Calculated properties

MACE-MPA-0 (machine-learned potential) gives Cs4Ag2CuAuTe4 (Imm2, orthorhombic) a formation energy of -0.66 eV/atom.
PET-MAD-S 1.6+D3(BJ) (machine-learned potential) predicts that ordered In2Se0.5S2.5 (Cm, monoclinic) has a formation energy of -0.80 eV/atom.
DFT-PBEsol gives Rh2In3 (P-3m1, trigonal) a formation energy of -0.37 eV/atom.
DFT-PBEsol gives Cs2RbMg3H9 (R-3m, rhombohedral) a formation energy of -0.28 eV/atom.
DFT-r2SCAN gives KCu3S2 (P-3m1, trigonal) a formation energy of -0.61 eV/atom.
optB88-vdW gives Ge5SnS4Se2 (P-3m1, trigonal) (remark: doubtful: it includes the strain energy of another functional's geometry) a formation energy of -0.42 eV/atom.
DFT (LDA) gives NbSi (Pm-3m, cubic) (remark: doubtful: it includes the strain energy of another functional's geometry) a formation energy of -0.24 eV/atom.
Experimentally, LaPt (Cmcm) has a formation enthalpy of -199 kJ/mol (298 K, high temperature calorimetry). DFT-PBEsol gives LaPt (Cmcm, orthorhombic) a formation energy of -1.10 eV/atom.
DFT-r2SCAN gives TiAuAl2 (P4/mmm, tetragonal) a formation energy of -0.55 eV/atom.
DFT-HSE06 gives Ag2ScPd2 (C2/m) a formation energy of -0.56 eV/atom.
SevenNet-l3i5 (machine-learned potential) gives KBa2SbO5 (Immm) a formation energy of -2.11 eV/atom.
PET-OMat-S (machine-learned potential) predicts that Ag2HgPbS2Se2 (Fmm2) has a formation energy of -0.14 eV/atom.